Simulation summary

bare β-Ga2O3(010), C atom (bonded to 3 F and C; C-F 1.32 to 1.41 Å, C-C 1.50 Å) of intact adsorbed hexafluoroacetylacetone (enol), coverage 0.73 per nm² | PBEsol ΔSCF on r²SCAN+rVV10 geometries (remark: not checked against measurements; the surface is metastable, as it has a lower form; at best metastable, as a reacted form is lower; a bond of the surface opens; less sure, as electrons probably drifted into a level that the hole pulls down) | C 1s core-level shift (CLS) referenced to C in gas-phase hfacH bound to 3 F and C with bond lengths to heavy atoms of 1.34, 1.34, 1.34 and 1.52 Å -0.57 eV
amorphous In-Ga mixed oxide with a molar In-to-Ga ratio of 1:2, O atom (bonded to 1 In and 2 Ga; 3.52 Å from the defect) at interstitial H (charge -1; as H on metal; nearest metals Ga at 1.5 Å, Ga at 2.5 Å, Ga at 3.0 Å, Ga at 3.1 Å and Ga at 3.3 Å) | LAK on r²SCAN geometries (remark: such values missed their lab check; a learned potential made the glass; usually not the lowest form at this charge) | ¹⁷O quadrupolar coupling constant C_Q 6.13 MHz
wurtzite GaN (P63mc), Zn on Ga's site next to a vacancy of Ga, charge -1, spin 3/2, about C1 symmetry, nucleus: N with 3 Ga at 1.93 Å, 3.6 Å from the atom with the most spin | HSE06 hybrid DFT | ¹⁴N HFC principal value A_ii (lowest in magnitude) -0.63 MHz | principal component of A(¹⁴N) with the second-largest magnitude -0.72 MHz | largest-magnitude principal value of the ¹⁴N hyperfine tensor 37.1 MHz | part of the ¹⁴N hyperfine constant a_iso due to core-electron spin polarization -12.9 MHz
a free-standing (010) film of 6 cation layers cut from antipolar orthorhombic (Pbca) HfO2, indexed on a 10.0 × 5.2 × 5.0 Å cell, at -1.5% biaxial strain, bare | r²SCAN+rVV10 (remark: not checked against measurements) | diagonal component of the surface stress tensor along the 4.97 Å cell edge (tension positive) 1.51 N/m | surface stress f_⊥ (perpendicular to the 4.97 Å cell edge, positive for tension) 1.44 N/m | magnitude of the surface shear stress along the 4.97 Å cell edge 0.03 N/m
amorphous Ga-Zn mixed oxide with a molar Ga-to-Zn ratio of 2:1, O atom (neighbours Ga at 1.81 Å (which has 4 O), Ga at 1.85 Å (4 O), Ga at 2.17 Å (4 O); 2.59 Å from the defect) at an O vacancy with one H 2.6 Å away (charge -1; as H on metal; the missing O was bonded to 3 Ga; the metals nearest to the vacant site are Ga at 1.4 Å, Ga at 1.6 Å, Ga at 2.2 Å, Ga at 3.4 Å and Zn at 3.4 Å) | LAK ΔSCF on r²SCAN geometries (remark: not checked against measurements; a learned potential made the glass; metals trap two of the electrons; without the cell's charged background, about 0.2 eV higher per unit of positive charge) | O 1s core-level binding energy shift relative to the O average in the defect-free film -0.17 eV
clean Mo(110) surface, O atom (bonded to C, and to 2 Mo of the surface) of intact adsorbed HCHO, adsorbed at an areal density of 0.89/nm² | PBEsol ΔSCF on r²SCAN+rVV10 geometries | E_B(O 1s) (E_F = 0, calibrated to one experimental line) 531.43 eV
gaseous GaH2(OH), name: dihydrido(hydroxo)gallium | binary-encounter-Bethe (BEB) theory on Hartree-Fock orbitals with an ωB97M-V threshold (remark: this method missed its lab check) | peak total electron-impact ionisation cross-section 5.41 Å²
alpha-cristobalite SiO2 (101) surface carrying 4.9 × 10¹⁴ single silanols/cm², band of the skeletal bend at CH bonded to two C and Ir (mixed with the antisymmetric Ir-C stretch of CH bonded to two C and Ir; the 2nd highest in wavenumber of 4 such; 2 modes per cell) at the reacting site after the step O-H* + Ir(MeCp)(chd) → O-Ir(chd)* + MeCpH (chd = 1,3-cyclohexadiene), 1.6 nm² supercell | DFT (PBEsol) (remark: not checked against measurements; the product may have lower forms; less sure, as it couples to atoms that were held; rough, from few k-points) | IR intensity per cell summed over both in-plane directions 25 km/mol
polar o-ZrO2 with 6.25% of the cations replaced by In and 1.56% of the O sites left vacant as compensation, biaxially strained (+2%) (111) film, single Zr30In2O63 SQS, coherent polarization reversal by exchange of the polar and nonpolar spacer layers | DFT-LDA (remark: the same calculation in r2SCAN+rVV10 missed its lab check; real films switch at far lower fields) | forward intrinsic coercive field (maximum-slope estimate from the switching path) 6.2 MV/cm | E_c (intrinsic, max. path slope, backward) 6.0 MV/cm
bare β-Si3N4(0001), Si atom (in SiH3; bonded to 3 H, and to N of the surface) of reacted Si2H6 (split into SiH2 (on N and Si), H (on Si) and SiH3 (on N and Si)), coverage 0.67 per nm² | r²SCAN ΔSCF on r²SCAN+rVV10 geometries (remark: its lab check passed, but had no case like this; the surface is metastable, as it has a lower form; other products may be lower) | Si 2p3/2 core-level binding energy (CLBE, from the surface's pre-adsorption vacuum level, aligned to one measured peak) 107.41 eV | silicon 2p3/2 core-electron binding energy shift (ΔCEBE) from the same level in the substrate 0.60 eV | initial-state contribution to the Si 2p3/2 core-level shift relative to the substrate peak 0.63 eV | final-state contribution to the Si 2p3/2 core-level shift relative to the substrate peak -0.03 eV
reaction Ni(Me-amd)2* → Ni(Me-amd)* + Me-amd* on Ni/Si-terminated NiSi(111) precovered with 2.6 Si per nm², 1.54 nm² cell, Me-amd: N,N'-dimethylacetamidinate | optB88-vdW//rev-vdW-DF2 (remark: the same calculation in rev-vdW-DF2 missed its lab check on clean surfaces' barriers) | E_TS relative to the gas-phase reactant -4.36 eV | transition-state energy relative to that on the clean surface, both referenced to the gas phase 0.40 eV
NbC (Fm-3m), Os migration by the vacancy mechanism, on Nb's site, paired with a vacancy of Nb | r2SCAN meta-GGA (remark: this method missed its lab check) | Q at fixed vacancy concentration 3.93 eV
the reaction CHCCCHCCHO* + O* → CHCCCHCCO* + OH* on Ir(100) | rev-vdW-DF2 (remark: not checked against measurements) | reaction energy with each species adsorbed separately -0.12 eV
amorphous Ga-Zn mixed oxide with a molar Ga-to-Zn ratio of 1:2, Zn atom (bonded to 4 O; 3.46 Å from the defect) at an O vacancy (charge +2; the missing O was bonded to 1 Ga and 2 Zn; nearest metals Zn at 2.4 Å, Ga at 2.4 Å, Zn at 3.0 Å, Zn at 3.2 Å and Zn at 3.5 Å) | LAK on r²SCAN geometries (remark: such values missed their lab check; a learned potential made the glass) | zinc-67 quadrupolar coupling C_Q -15.3 MHz
the reaction Ru(C2H5)Cp(CO)2* + O* → Ru(C2H5)(CO)2* + cyclo[CH(O)CHCHCHCH]* on Ru(10-15) precovered with 5.9 O per nm², 1.69 nm² cell | harmonic transition-state theory on RPBE//rev-vdW-DF2 (remark: the layer rearranges into a higher form than its reference, and a lower one may exist; the barrier may be far too high, as the path may not begin at the reactant's lowest pose; the search may have missed a lower arrangement of the layer; a lower path, on which other bonds change too, may exist; the barrier may be too low, as DFT didn't follow the whole path; a lower path may have been missed; DFT didn't follow the whole path; may be too fast, as any rise to the separated fragments isn't counted) | log10 of the site-normalized forward rate constant in s⁻¹ at unit coverages, 200 °C -9.2 | log10 of the site-normalized forward rate constant in s⁻¹ at unit coverages, 300 °C -5.3 | log10 of the site-normalized forward rate constant in s⁻¹ at unit coverages, 400 °C -2.5
O-site C with added H close to the a-Al2O3/a-InGaZn4O7 interface, z = 1.9 Å into amorphous InGaZn4O7, with z = 0 at interface 1 | HISS (remark: one site in one model; shallow levels aren't counted; the passivant doesn't stay bonded at the defect; includes a wider rearrangement of the stack) | stable charge state at the VBM of amorphous InGaZn4O7 7 e | stable charge state at the CBM of amorphous InGaZn4O7 -1 e
the reactant complex of the gas-phase ligand exchange WHBr4 + BH3 → WH2Br3 + BH2Br, doublet | ωB97M-V//ωB97X-D3(BJ) (ωB97X-V for some structures) (remark: not checked against measurements; strong spin-orbit coupling is left out) | relative enthalpy at 298 K (vs. separated reactants) -93.7 kJ mol⁻¹
unmodified ZrO2(-111) in the monoclinic phase, ordered monolayer of the carboxylic acid C7H5F9O2 (R-COOH → RCOO* + H*, R = 1H,1H,2H,2H-perfluorohexyl, H* on a surface anion), 3-molecule cell, 3.38 molecules/nm² | optB88-vdW on rev-vdW-DF2 geometries (remark: not checked against measurements) | grafting energy per molecule from the vapour onto the ungrafted surface (favourable when negative) -2.89 eV
InAl3As4 (P-43m, #215), carbon substituting for indium (C_In), ordered alloy, elemental reference states for all atomic chemical potentials | HSE06 hybrid DFT (remark: not checked against measurements) | defect formation enthalpy with the Fermi energy at midgap 4.94 eV | defect charge state q (E_F at midgap) 1 e | ΔE_f(q = +1) with the Fermi energy at the VBM 3.86 eV | ΔE_f(q = 0) with the Fermi energy at the VBM 5.29 eV | ΔE_f(q = -1) with the Fermi energy at the VBM 7.04 eV
a-InGaZnO (In:Ga:Zn = 3:2:1), In atom (bonded to 6 O at 2.09 to 2.36 Å) (the higher in coupling of 2 such), defect-free quenched configuration #5 | r2SCAN meta-GGA (remark: such values missed their lab check, which had only other elements; a learned potential made the glass) | ¹¹⁵In nuclear quadrupole coupling constant (C_Q) -210 MHz | quadrupolar asymmetry parameter η_Q 0.74
Pd at the Σ7(111) twist GB in fcc Cu, area per solute atom of 1.16 nm² | DFT (PBEsol) (remark: the same calculation in r2SCAN missed its lab check) | segregation energy at the preferred site with respect to the substitutional position in bulk Cu (negative = exothermic) -0.01 eV
near-interfacial V_O in an amorphous HfO2/In2O3 bilayer, both layers amorphous, distance to interface 1 = 3.7 Å, in a-In2O3, In coordination number 3 | TASK (remark: one site in one model; shallow levels aren't counted; a lower structure may be missing) | stable charge state at the VBM of amorphous In2O3 2 e | stable charge state at the CBM of amorphous In2O3 0.00 e
Si0.5Ge0.5(100)(2×1) with one H per dimer atom, etch step (*Ge)SiF3 + HF(g) + H2O(g) → *GeH + H2O(g) + SiF4(g) (HF breaking the last Si-Ge back bond, with H2O as the proton's relay; once the site has reacted with 2 HF), starting geometry around one Si atom: Si-F bonds of 1.58, 1.59 and 1.59 Å, Si-Ge bond of 2.37 Å, in a cell of 1.22 nm² | r²SCAN+rVV10 (remark: one random arrangement of the alloy) | ΔZPE of activation from the adsorbed state 0.01 eV | change in zero-point energy from the separated reactants to the transition state 0.18 eV | zero-point correction to the joint adsorption energy of both molecules before they react 0.17 eV | zero-point contribution to the reaction energy with reactants and products both at infinite separation 0.01 eV
reaction TiCpCl2* → TiCpCl* + Cl* on Si-terminated TiSi(210) (axes b < c < a) | harmonic transition-state theory on r²SCAN+rVV10//rev-vdW-DF2 (remark: the same calculation in rev-vdW-DF2 missed its lab check on barriers) | log10(k_f/s⁻¹) at 200 °C 8.4 | log10(k_f/s⁻¹) at 300 °C 9.2 | log10(k_f/s⁻¹) at 400 °C 9.8 | log10(k_rev/s⁻¹) at 300 °C, per site at unit coverages 11.5
the reaction (CH3)2NNH2* → N(CH3)2* + NH2* on Rh(111) precovered with 1.9 (MeCp) per nm², 1.57 nm² cell | optB88-vdW//rev-vdW-DF2 (remark: the same calculation in rev-vdW-DF2 missed its lab check on clean surfaces' barriers) | activation barrier relative to the adsorbed reactant 0.35 eV
cyclo[C(CH2O)CHCHCHCH]_ad + O_ad → cyclo[C(CHO)CHCHCHCH]_ad + OH_ad on the (111) surface of Pt | harmonic transition-state theory on RPBE//rev-vdW-DF2 | log10 of the site-normalized forward rate constant in s⁻¹ at unit coverages, 200 °C 1.9 | log10 of the site-normalized forward rate constant in s⁻¹ at unit coverages, 300 °C 3.8 | log10 of the site-normalized forward rate constant in s⁻¹ at unit coverages, 400 °C 5.2 | log10(k_rev/s⁻¹) at 300 °C, per site at unit coverages -0.7
single Ge atom adsorbed on Al(110) | DFT (PBEsol) (remark: the same calculation in r2SCAN+rVV10 missed its lab check on barriers) | lowest-barrier direction's hop activation energy 0.691 eV | activation energy for adatom hopping in the second easiest direction 0.899 eV | exchange-mechanism migration barrier of the adatom at the surface 0.829 eV
amorphous In-Zn mixed oxide with a molar In-to-Zn ratio of 1:3, O atom (bonded to 3 In and 1 Zn; 3.08 Å from the defect) at an O vacancy holding two H (charge 0; as two H on metals; the missing O was bonded to 3 In and 1 Zn; nearest metals In at 1.7 Å, Zn at 2.3 Å, In at 2.4 Å, In at 2.7 Å and In at 3.6 Å) | r2SCAN meta-GGA (remark: such values missed their lab check; a learned potential made the glass) | ¹⁷O quadrupolar coupling constant C_Q -1.87 MHz | quadrupolar asymmetry parameter η_Q 0.28
isolated Mn adatom at the A-type step (square microfacet) of Pd(111) | transition-state theory on PBEsol (remark: the same calculation in r2SCAN+rVV10 missed its lab check on barriers) | step-edge diffusion hop rate per path along the lower side of the step at 25 °C 61000 s⁻¹ | step-edge diffusion hop rate per path along the lower side of the step at 100 °C 2.3e+06 s⁻¹ | step-edge diffusion hop rate per path along the lower side of the step at 250 °C 1.4e+08 s⁻¹ | step-edge diffusion hop rate per path along the lower side of the step at 400 °C 1.4e+09 s⁻¹
AlP (space group F-43m) doped with 7.6×10²⁰ cm⁻³ Si occupying 3.12% of the Al sublattice, periodic dopants in charge state q = 0, undoped lattice parameters from r2SCAN, w/o SOC | TASK on r²SCAN geometries (remark: the same calculation in HSE06 missed its lab check) | calculated host band gap change from the same number of free electrons alone (jellium countercharge, no dopant atoms) -0.049 eV | m*_opt (undoped host + jellium, same electron concentration) 0.400 m₀ | bare free-carrier plasmon energy of the impurity-free host with the same number of added electrons in jellium 1.62 eV
CdTe (space group F-43m) doped with 9.0×10²⁰ cm⁻³ Br occupying 6.25% of the Te sublattice, neutral dopants in a periodic supercell, lattice constants fixed at the undoped r2SCAN+rVV10 values, without SOC | LAK on r²SCAN geometries (remark: the same calculation in HSE06 missed its lab check) | calculated host band gap change from the same number of free electrons alone (jellium countercharge, no dopant atoms) -0.008 eV
the gas-phase protolysis Ti(CH3)Cl3 + CH3OH → Ti(CH3O)Cl3 + CH4 | ωB97X-D3(BJ) | ΔS_r(T = 298 K, P = 1 bar) -17.7 J/(mol K) | reaction zero-point energy change ΔE_ZPE 0.9 kJ mol⁻¹